First-principles data

ilmenite-type ZnTiO3 (space group R-3), ion: Zn, by: vacancy, directions: 1 by r2SCAN (on a learned potential's structures, which DFT didn't relax again where its forces were small, with any size correction from that potential's own relaxations) -> Zn migration energy Em (vacancy mechanism) 0.77 eV